Simulation summary

When the reaction BuSH → SBu* + H* (by S-H scission, opening one of the surface's Si-O bonds; BuSH = butanethiol) on amorphous SiO2 with 4.1 Si-CH3 groups/nm² (1.45 nm² supercell, gas pressure 10 Pa) is calculated with transition-state theory on ωB97M-V//r2SCAN+rVV10 (remark: r2SCAN+rVV10 missed its lab check on sticking probabilities; may include the release of crowding strain; one patch of a glass that a learned potential made; the product can fall back, so it assumes a further step that takes 1 s; the slab may have a lower form), the log₁₀ of the net reaction rate per surface site (s⁻¹) at 150 °C, side reactions ignored is -12.7, the log₁₀ of the net reaction rate per surface site (s⁻¹) at 250 °C, side reactions ignored is -13.0, the log₁₀ of the net reaction rate per surface site (s⁻¹) at 350 °C, side reactions ignored is -13.2 and the log₁₀ of the net reaction rate per surface site (s⁻¹) at 450 °C, side reactions ignored is -13.3.

We ran transition-state theory on r2SCAN+rVV10 on the reaction RuO4 → RuO4* (between the inhibitors) at a full inhibitor layer of butylphosphonic acid (bound by BuPO3H2 → PC4H10O3* + ½ H2; 5.7 per nm²), less one molecule per cell, on clean Ru(0001) surface (1.57 nm² supercell, gas pressure 10 Pa) (remark: not checked against measurements; from a constrained structure, not a true saddle; other bonds change too; the adsorbed precursor is ionized, so this holds only at about one per cell; the reference layer relaxed to a lower form; the top may be a constrained point on the way into the layer; with estimated vibrations) and found that its log₁₀ of the net reaction rate per surface site (s⁻¹) at 150 °C, side reactions ignored is 4.3, its log₁₀ of the net reaction rate per surface site (s⁻¹) at 250 °C, side reactions ignored is 4.3 and its log₁₀ of the net reaction rate per surface site (s⁻¹) at 350 °C, side reactions ignored is 4.2.

When the reaction OH* + MeSH → SMe* + H2O (MeSH = methanethiol) on amorphous Al2O3 surface bearing 7.2 OH groups per nm² (1.11 nm² supercell, gas pressure 10 Pa) is calculated with transition-state theory on ωB97M-V//r2SCAN+rVV10 (remark: r2SCAN+rVV10 missed its lab check on sticking probabilities; no saddle was found; one patch of a glass that a learned potential made; the product isn't quite the equation's; the slab has a lower form), the log₁₀ of the net reaction rate per surface site (s⁻¹) at 150 °C, side reactions ignored is -4.5, the log₁₀ of the net reaction rate per surface site (s⁻¹) at 250 °C, side reactions ignored is -3.5, the log₁₀ of the net reaction rate per surface site (s⁻¹) at 350 °C, side reactions ignored is -2.8 and the log₁₀ of the net reaction rate per surface site (s⁻¹) at 450 °C, side reactions ignored is -2.2.

When the reaction O-H* + Ru(tmm)(CO)3 → O-Ru(CO)3(tmm·H)* (Ru(tmm)(CO)3 = tricarbonyl(trimethylenemethane)ruthenium) at a full inhibitor layer of bis(dimethylamino)dimethylsilane (bound by SiMe2(NMe2)2 + H* → SiC4H12N* + C2H7N; 2.0 per nm²), less one molecule per cell, on β-Si3N4(0001) with surface group densities of 6.0 nm⁻² (OH) and 6.0 nm⁻² (NH) (1.50 nm² supercell, gas pressure 10 Pa) is calculated with transition-state theory on rev-vdW-DF2//r2SCAN+rVV10 (remark: not checked against measurements; the product can fall back, so it assumes a further step that takes 1 s; the slab has a lower form; with estimated vibrations), the log₁₀ of the net reaction rate per surface site (s⁻¹) at 150 °C, side reactions ignored is -11.8, the log₁₀ of the net reaction rate per surface site (s⁻¹) at 250 °C, side reactions ignored is -12.2 and the log₁₀ of the net reaction rate per surface site (s⁻¹) at 350 °C, side reactions ignored is -12.5.

When the reaction O-H* + Hf(MeCp)2Me2 → O-Hf(MeCp)Me2* + MeCpH (Hf(MeCp)2Me2 = dimethylbis(methylcyclopentadienyl)hafnium) at a full inhibitor layer of bis(dimethylamino)dimethylsilane (bound by SiMe2(NMe2)2 + H* → SiC4H12N* + C2H7N; 1.7 per nm²), less one molecule per cell, on amorphous HfO2 surface bearing 6.7 OH groups per nm² (1.19 nm² supercell, gas pressure 10 Pa) is calculated with transition-state theory on optB88-vdW//r2SCAN+rVV10 (remark: not checked against measurements; a surface atom is drawn up, over an unknown barrier; an unconfirmed saddle; one patch of a glass that a learned potential made; with estimated vibrations), the log₁₀ of the net reaction rate per surface site (s⁻¹) at 150 °C, side reactions ignored is -13.7, the log₁₀ of the net reaction rate per surface site (s⁻¹) at 250 °C, side reactions ignored is -9.3 and the log₁₀ of the net reaction rate per surface site (s⁻¹) at 350 °C, side reactions ignored is -8.1.

We ran transition-state theory on rev-vdW-DF2//r2SCAN+rVV10 on the reaction Mo(NtBu)2(NMe2)2 → Mo(NtBu)2(NMe2)* + NMe2* (Mo(NtBu)2(NMe2)2 = bis(tert-butylimido)bis(dimethylamido)molybdenum) at a full inhibitor layer of aniline (bound by aniline → C6H6N* + ½ H2; 2.0 per nm²) on bare W(110) (1.48 nm² cell, gas at 10 Pa) (remark: not checked against measurements; an unconfirmed saddle; the product can fall back, so it assumes a further step that takes 1 s; with estimated vibrations) and found that its log₁₀ of the net reaction rate per surface site (s⁻¹) at 150 °C, side reactions ignored is -19.5, its log₁₀ of the net reaction rate per surface site (s⁻¹) at 250 °C, side reactions ignored is -19.5 and its log₁₀ of the net reaction rate per surface site (s⁻¹) at 350 °C, side reactions ignored is -19.5.